DFT results

crystal & symmetry & theory & K$_{0}$ [GPa] \\
\hline
K$_{2}$Tl$_{8}$Se$_{5}$ & I422 & r²SCAN+rVV10 & 21 \\